At the DFT-HSE06 level, S on O's site in alpha-V2O5 in Pmmn (site 4e at 0.25 0.1 0.49) (remark: further charges may be stable) shows a transition level above valence band (+4/+3) of 1.43 eV, a transition level below conduction band (+4/+3) of 1.83 eV, a transition level above valence band (+3/0) of 2.41 eV and a transition level below conduction band (+3/0) of 0.85 eV.